Simulation summary

Si(110) surface with each topmost Si atom bonded to one H atom, etch step (*Si)SiF3 + H2O(g) → *SiH + SiF3(OH)(g) (H2O breaking the last Si-Si back bond; once the site has reacted with 2 HF), simulation box with 1.25 nm² in-plane area; r2SCAN+rVV10 (remark: its k-points omit Γ, so the gap may be too wide); slab HOMO energy vs. vacuum before the reaction step: -5.54 eV; lowest unoccupied level of the slab relative to the vacuum level before reaction: -3.48 eV
β-Si3N4(0001) with 6.0 NH2 and 6.0 NH per nm², etch step (*N)2(*NH)TiF + HF(g) → (*N)2TiF2···*NH2 (HF adding across the Ti-N back bond (to *NH); Ti in place of the reacting Si atom), 1.50 nm² cell; r2SCAN+rVV10; slab HOMO energy vs. vacuum before the reaction step: -4.51 eV; lowest unoccupied level of the slab relative to the vacuum level before reaction: -1.59 eV; change in outward dipole moment per cell from the initial surface to the transition state: -0.14 e Å
hydroxylated (101) face of α-cristobalite (SiO₂) bearing 4.9 Q³ silanols per nm², etch step (*O)3Si(SH) + HF(g) → (*O)3SiF + H2S(g) (HF replacing SH), simulation box with 1.63 nm² in-plane area; r2SCAN+rVV10; slab HOMO energy vs. vacuum before the reaction step: -7.30 eV; lowest unoccupied level of the slab relative to the vacuum level before reaction: -1.63 eV; change in outward dipole moment per cell from the initial surface to the transition state: 0.30 e Å
aminated monoclinic HfO2(001), with 3.8 bridging NH2 and 3.8 bridging OH per nm², after adsorbing 5.7 HF per nm², 1.05 nm² cell; HSE06//r2SCAN+rVV10 (remark: a rebuilt layer, which a real surface needn't reach; the starting surface has a lower form); E_VBM − E_vac of the slab: -5.65 eV; absolute conduction band edge energy of the slab (vacuum scale): -0.65 eV